Computed values

Crystal	Case	Functional	Remark	Binding energy (positive if bound) relative to 2 separate atoms of interstitial H 5.6 Å into the amorphous HfO2 (Fermi level at the VBM of monolayer WS2) [eV]	Binding energy (positive if bound) relative to 2 separate atoms of interstitial H 5.6 Å into the amorphous HfO2 (Fermi level at mid-gap of monolayer WS2) [eV]
V_O–2H complex near the a-HfO<sub>2</sub>/monolayer WS<sub>2</sub> interface	1.1 Å into the amorphous HfO2 from interface 1	HSE06+D3(BJ)	one site in one model; the defect moves or rebonds away from this site; a lower structure may be missing; the passivant doesn't stay bonded at the defect; not checked against measurements	-1.08	-1.08